First-principles data

crystal  space group  system  method  remark  result
AlMe3 adsorbed on Ru(0001), with a quarter layer of O in hcp hollows (2×2)  -  coverage 0.99 per nm², intact  r2SCAN+rVV10  partly dissociated, with a bond stretched by over 18%; at best metastable, as a reacted form is lower in r2SCAN+rVV10  net Bader charge of the adsorbate 0.75 e; work function shift upon adsorption -0.69 eV
amorphous Al2O3 with 7.2 OH per nm²  -  surface O atom (bonded to H and Al, and to C of the adsorbate; 1.4 Å below the adsorbate-free surface's top heavy atom) beside intact adsorbed CH2, coverage 0.90 per nm²  HSE06 ΔSCF on r2SCAN+rVV10 geometries  one small patch, and a learned potential made the glass; the surface is metastable, as it has a lower form; at best metastable, as a reacted form is lower; a bond of the surface opens  O 1s BE (vs. E_vac of the adsorbate-free surface, one-point calibration to experiment) 538.22 eV; O 1s binding energy shift relative to the substrate peak 2.23 eV
amorphous ternary oxide containing gallium and zinc in a mole ratio of 5 to 1  -  O atom (bonded to 4 Ga; 3.63 Å from the defect) at interstitial H (charge -1; as H on metal; nearest metals Ga at 1.6 Å, Ga at 2.5 Å, Ga at 2.8 Å, Ga at 3.0 Å and Ga at 3.3 Å)  r2SCAN  not checked against measurements; a learned potential made the glass; usually not the lowest form at this charge; without the cell's charged background, about 0.2 eV higher per unit of positive charge; with the core hole its sign may differ  initial-state O 1s core-level binding energy shift relative to the O average in the defect-free film -0.48 eV; change in the atom's initial-state O 1s binding energy on introducing the defect -0.30 eV
third transition state in the aqueous cleavage of the Si-Si bond of Si(SiH3)F2-SiH3 (a cluster model of silicon) by water (helped by ethylenediamine)  -  3 further explicit waters, etchant at 1 mol/L, associative path; at this point: Si-Si breaks  B3LYP-D4/C-PCM  -  Si-Si bond distance (bond to the leaving group) 2.902 Å; magnitude of the unstable-mode frequency 98 cm⁻¹
clean Cu(111)  -  ordered monolayer of the alcohol C18H38O (R-OH → RO* + ½ H2, R = octadecyl), surface density 3.64 molecules per nm², 1 in each cell  rev-vdW-DF2  not checked against measurements  reaction energy per molecule relative to the uncoated surface and gas-phase molecules (negative = favorable) -1.68 eV; SAM formation energy per area vs the unfunctionalized surface and gas-phase precursor (favorable when negative) -6.1 eV/nm²; work function Φ of the uncoated substrate 5.07 eV
six-coordinated surface site of ScF3(100)  -  reaction Sc(acac)3* → Sc vacancy + Sc(acac)3(g) at a top Sc atom (originally bonded to 6 F), 1.62 nm² supercell  ωB97M-V//r2SCAN+rVV10  not checked against measurements; a state may be metastable; crowded by its periodic images; includes a rearrangement of the surface; the vacancy's form may be peculiar to r2SCAN+rVV10  etch product desorption energy 3.11 eV
amorphous ternary oxide containing gallium and zinc in a mole ratio of 2 to 1  -  O atom (bonded to 1 Ga and 2 Zn; 2.65 Å from the defect) at interstitial H (charge -1; as H on metal; nearest metals Ga at 1.6 Å, Ga at 2.1 Å, Ga at 2.9 Å, Zn at 3.1 Å and Zn at 3.2 Å)  LAK on r2SCAN geometries  such values missed their lab check; a learned potential made the glass; usually not the lowest form at this charge; includes a lasting rearrangement of the glass; the sign means little, as η is near 1  C_Q(¹⁷O) -4.29 MHz
gas-phase ion-pair formation e⁻ + MoCl4(OMe) → MoCl3(OMe)⁺ + Cl⁻ + e⁻  -  -  B2GP-PLYP-D3(BJ)//ωB97X-D3(BJ)  not checked against measurements  thermochemical threshold at 0 K 6.86 eV
polar orthorhombic (Pca21) ZrO2 with Gd on 18.8% of the cation sites and compensating vacancies on 4.69% of the O sites  -  cell and ions relaxed to zero stress, single Zr26Gd6O61 SQS cell  PBEsol  the polar phase is strongly distorted; a more distorted form of the stress-free polar phase is lower  εr^S (static, mean) 29.5; static dielectric constant along the long a axis at fixed strain 24.8; static dielectric constant along b at fixed strain 28.4; εc at fixed strain (static, polar axis) 35.3
RuF4/RuAl(100) (Al termination, CH3 precoverage 5.6 nm⁻²)  -  supercell area of 1.07 nm²  rev-vdW-DF2  the layer rearranges into a higher form than its reference, and a lower one may exist  net Bader charge of the adsorbate -2.72 e; adsorbate-induced work function change 0.43 eV; highest adsorbate normal-mode frequency (harmonic approximation) 472 cm⁻¹
a-SiCN:H with 21 at.% H (modeled as Si46N32C26H28)  -  one H2 molecule, most favorable site in one cell, center to nearest glass atom 2.15 Å before insertion, shortest contact after insertion 2.15 Å for H–H  PBE0-D3(BJ) on r2SCAN+rVV10 geometries  not checked against measurements; the glass is a bond-switching model; for the intact gas, which may also react with the glass  incorporation energy E_inc (free-gas reference, negative means bound) -0.17 eV
an N dangling bond (backed by two Si and one Ga) near the interface of Si3N4 on the polar faces of GaN  -  1.1 Å into the amorphous Si3N4 from interface 1, the Ga face, (0001), of GaN against Si3N4  HSE06  one site in one model  spin-only total magnetic moment of the supercell, charge state +1 0.00 μ_B; minimum bond length at the N atom (N–N bond), charge state +1 1.524 Å; IAO charge on the nitrogen atom (q = +1) -0.63 e
amorphous Ga2O3  -  O atom (bonded to 3 Ga; to 4 Ga without the defect; 2.79 Å from the defect) at interstitial H (charge +1; as a hydroxyl; nearest metals Ga at 2.5 Å, Ga at 2.7 Å, Ga at 2.8 Å, Ga at 2.8 Å and Ga at 2.8 Å)  LAK on r2SCAN geometries  such values missed their lab check; a learned potential made the glass; the sign means little, as η is near 1  C_Q(¹⁷O) 3.88 MHz
nickel monosilicide  #62  Ni_Si-V_Si pair  PBEsol + transition-state theory with r2SCAN vibrations  the same calculation in r2SCAN missed its lab check on diffusion in compounds; its lowest form is Ni vacancy plus 2 × Ni on Si's site; a lower path may exist  log₁₀ of the defect's own diffusivity parallel to c (cm²/s, not multiplied by defect concentration) at 300 °C -17.3
amorphous InGaZnO4 of low density (4.75 g/cm³)  -  O atom (bonded to 1 In and 2 Ga at 1.84 to 2.32 Å), defect-free, quenched sample 4  r2SCAN with semicore states  such values missed their lab check; a learned potential made the glass  C_Q(¹⁷O) 4.21 MHz
amorphous Ta2O5 film surface with an areal OH density of 4.7/nm²  -  reaction C4H10O3P* + H2O → BuPO3H2 + OH* at a full inhibitor layer of butylphosphonic acid (bound by BuPO3H2 + OH* → PC4H10O3* + H2O; 4.7 per nm²), 10 Pa gas pressure, 1.27 nm² cell  transition-state theory on ωB97M-V//r2SCAN+rVV10  r2SCAN+rVV10 missed its lab check on layers' densities and losses; a higher saddle may lie on the way; no saddle was found; one patch of a glass that a learned potential made; the barrier from the intact adsorbed state is unknown; the loss may only thin the layer; the reference surface relaxed to a lower form; the slab has a lower form  common logarithm of the net per-site reaction rate in s⁻¹ at 150 °C, competition from other reactions ignored -10.1; common logarithm of the net per-site reaction rate in s⁻¹ at 250 °C, competition from other reactions ignored -6.4; common logarithm of the net per-site reaction rate in s⁻¹ at 350 °C, competition from other reactions ignored -3.8; common logarithm of the net per-site reaction rate in s⁻¹ at 450 °C, competition from other reactions ignored -2.0
3-atom Cu cluster on CH3-terminated Si(111), with one CH3 per top-layer Si atom  -  best structure from the search, no reaction with the substrate  rev-vdW-DF2  the same calculation in r2SCAN+rVV10 missed its lab check; may include a change of the surface itself  E_form per atom (vs. bulk metal) 2.16 eV; per-atom atomisation energy of the adsorbed cluster into gas-phase atoms, leaving the clean slab 1.44 eV
N_O in amorphous In-Ga oxide (In:Ga = 3:1)  -  O site, d(O–Ga) = 1.89, 1.98 Å and d(O–In) = 2.15, 2.45 Å in the pristine structure  HISS  a learned potential made the glass; not checked against measurements, and a related check on crystals missed; one site in one model  energy change on filling the oxygen vacancy from ½N2 (charge 0 before and -1 after, Fermi level at the conduction band edge, negative if favourable) -0.61 eV; energy change on filling the oxygen vacancy from ½N2 (charge +2 before and -1 after, Fermi level at the conduction band edge, negative if favourable) 0.38 eV
a-In–Ga–Zn–O with cation ratio In:Ga:Zn = 2:1:1  -  O atom (of a hydroxyl; neighbours Ga at 1.87 Å (which has 4 O), Ga at 1.94 Å (6 O); H at 1.007 Å; 1.01 Å from the defect) at interstitial H (charge +1; as a hydroxyl; nearest metals Ga at 2.3 Å, In at 2.4 Å, Ga at 2.5 Å, Ga at 2.8 Å and In at 3.0 Å), spectral broadening 1 eV, measured ZnO peak used as the energy calibration standard  r2SCAN with half a core hole  such values missed their lab check; a learned potential made the glass  onset energy of the oxygen K-edge NEXAFS spectrum at the 0.25 Mb level 534.31 eV; O K-edge XAS centroid (528–548 eV) 540.95 eV; energy of the sole O K-edge XANES peak 541.8 eV
W(110), with half a layer of O in threefold hollows (2×1)  -  band of the antisymmetric W-O stretch of O bonded to three W (the lower in wavenumber of 2 such; 8 modes per cell), 1.1 nm² surface cell  r2SCAN+rVV10  such values missed their lab check in r2SCAN+rVV10  ω_harm (intensity-weighted mean) 384 cm⁻¹
gas-phase electron–CF3CO collision process yielding the CF2CO⁺ fragment ion, a neutral F atom and 2 free electrons  -  parent molecule: trifluoroacetyl radical  r2SCAN-D4//ωB97X-D3(BJ)  not checked against measurements  thermochemical threshold at 0 K 13.08 eV
gas-phase ion-pair formation e⁻ + AlMe2(OH2) → AlMe2⁻ + H2O⁺ + e⁻  -  -  CCSD(T)//ωB97X-D3(BJ)  not checked against measurements  thermochemical threshold at 0 K 12.09 eV
free film of polar orthorhombic (Pmn21) HfO2  -  with water at a chemical potential of -1.0 eV from a free molecule's energy at 0 K, from bulk and surface energies alone  one-shot HSE06 on r2SCAN+rVV10 orbitals and geometries  the same calculation in r2SCAN+rVV10 missed its lab check; rough under about 2 nm  thickness below which it is more stable than the monoclinic (P21/c) phase (at that phase's density) 0.51 nm
polar orthorhombic (Pca21) HfO2 with Sr on 3.12% of the cation sites and compensating vacancies on 1.56% of the O sites  -  cell and ions relaxed to zero stress, single Hf31SrO63 SQS cell  r2SCAN  not checked against measurements  tr(ε∞)/3 4.65
gaseous Fe(C4H6)(CO)2  -  name: (butadiene)dicarbonyliron  ωB97M-V without VV10//ωB97X-D3(BJ)  a ground state's spin is unsure  permanent electric dipole moment 0.71 D
a-In–Ga–Zn–O with cation ratio In:Ga:Zn = 1:2:1  -  O atom (bonded to 2 In and 1 Ga; 3.22 Å from the defect) at an O vacancy holding one H (charge -1; as H on metal; the missing O was bonded to 1 In and 2 Ga; nearest metals In at 1.6 Å, Ga at 1.7 Å, Ga at 2.0 Å, Zn at 3.4 Å and In at 3.8 Å)  r2SCAN  such values missed their lab check; a learned potential made the glass; metals trap two of the electrons, and in HSE06 such forms are almost never as stable as charge +1; the sign means little, as η is near 1  C_Q(¹⁷O) 4.48 MHz; asymmetry parameter of the nuclear quadrupole interaction 0.96
gas-phase reaction e + GeCl2(OH) → OH⁺ + GeCl2 + 2e  -  -  B2GP-PLYP-D3(BJ)//ωB97X-D3(BJ)  not checked against measurements  thermochemical threshold at 0 K 15.14 eV
a stack of MoSe2, WSe2 and WSe2 (bottom to top) in AbA CaC AbA stacking  -  sites lettered from the bottom, anions in capitals, strained to a common lattice  rev-vdW-DF2 with spin-orbit coupling  not checked against measurements  CBM weight on layer 2 from the bottom 47 %; CBM weight on layer 3 from the bottom 15 %
iridium  #225  Ti_Ir  r2SCAN  -  relaxation volume V_rel calculated with a supercell of 216 lattice sites 0.4 Å³; nearest defect atom–Ir distance 2.70 Å; QTAIM charge of the Ti defect atom 1.62 e
clean TiN(100) surface  -  reaction [C6H6N]* + MoOCl4 → Cl* + [C6H6N]MoOCl3 at a full inhibitor layer of aniline (bound by aniline → C6H6N* + ½ H2; 4.5 per nm²), 10 Pa gas pressure, 1.78 nm² cell  transition-state theory on r2SCAN+rVV10  not checked against measurements; an unconfirmed saddle; its electronic state is in doubt; other bonds change too; the adsorbed precursor is ionized, so this holds only at about one per cell; with estimated vibrations  common logarithm of the net per-site reaction rate in s⁻¹ at 250 °C, competition from other reactions ignored 4.1; common logarithm of the net per-site reaction rate in s⁻¹ at 400 °C, competition from other reactions ignored 4.1; common logarithm of the net per-site reaction rate in s⁻¹ at 550 °C, competition from other reactions ignored 3.7
(001) surface of rutile (P42/mnm) TiO2  -  with water at a chemical potential of -1.0 eV from a free molecule's energy at 0 K, lowest termination found  r2SCAN+rVV10  this method missed its lab check  surface energy 1.21 J/m²
a-In–Ga–Zn–O with cation ratio In:Ga:Zn = 1:3:6  -  O atom (bonded to 1 Ga and 2 Zn; 2.69 Å from the defect) at an O vacancy holding one H (charge +1; as H on metal; the missing O was bonded to 1 Ga and 2 Zn; nearest metals Ga at 1.8 Å, Zn at 1.9 Å, Zn at 2.3 Å, Zn at 2.6 Å and Ga at 3.3 Å)  r2SCAN  such values missed their lab check; a learned potential made the glass  C_Q(¹⁷O) 3.81 MHz; asymmetry parameter of the nuclear quadrupole interaction 0.68